Calculated properties

compound; system; theory; remark; log10 uptake-rate ratio, Ru(0001) over SiO₂, at 150 °C (lower bound); log10 uptake-rate ratio, Ru(0001) over SiO₂, at 250 °C (lower bound); log10 uptake-rate ratio, Ru(0001) over SiO₂, at 350 °C (lower bound); upper limit of log10 of the uptake rate on Ru(0001) over that on SiO₂ at 150 °C; upper limit of log10 of the uptake rate on Ru(0001) over that on SiO₂ at 250 °C; upper limit of log10 of the uptake rate on Ru(0001) over that on SiO₂ at 350 °C
bare Ru(0001) versus amorphous SiO2 with 4.1 OH per nm²; "initial uptake of (1-ethyl-1,4-cyclohexadiene)(ethylbenzene)ruthenium after the inhibitor bis(dimethylamino)dimethylsilane (100 Pa; a layer with a one-molecule gap in each cell wherever it stays), precursor at 10 Pa"; transition-state theory on r2SCAN+rVV10 (no better than guessing on published processes); "this method missed its lab check on sticking probabilities; first steps on ideal surfaces, not a film's selectivity; one patch of a glass that a learned potential made; the limits are for a further step that takes 1 s or no time; the reference surface relaxed to a lower form; the slab has a lower form; this approach missed its lab check on selectivity; uptake on Ru(0001) is rough; uptake on SiO2 is rough"; 16.8; 12.8; 8.7; 20.6; 20.5; 20.5